DFT results

half-Heusler LiMgP in F$\bar{4}$3m
functional: r²SCAN
energy of formation: -0.9 eV/atom

RbNaMg$_{3}$O$_{4}$ (rubidium sodium magnesium oxide) in Cm
functional: HSE
computed least direct gap: 4.23 eV

MgAl$_{2}$S$_{4}$ (magnesium aluminum sulfide) in Pmn2$_{1}$
functional: r²SCAN
density: 2.22 g/cm³
energy above competing phases: 18 meV/atom
cohesive energy: 4.34 eV/atom

LaMnCo4 in Cmmm
functional: GGA-PBE
largest atomic moment: 3.35 μB
magnetisation: 1.14 T
size of the spin polarisation at Fermi level: 67 %
lead of parallel spins over the best other order: 79 meV per magnetic atom

BaAc$_{2}$P$_{2}$ (barium actinium phosphide) in I4/mmm
functional: r²SCAN
volume: 38 Å³/atom

MgVO3 in P-1
functional: r²SCAN
largest atomic moment: 0.73 μB
magnetisation: 0.00 T
lead of parallel spins over the best other order: -14 meV per magnetic atom

La2MgPtO6 in P21/c
functional: r²SCAN
density: 7.89 g/cm³
cohesive energy: 5.98 eV/atom

Na$_{2}$W$_{3}$O$_{10}$ (sodium tungsten oxide) in I4/mmm
functional: r²SCAN
volume: 12 Å³/atom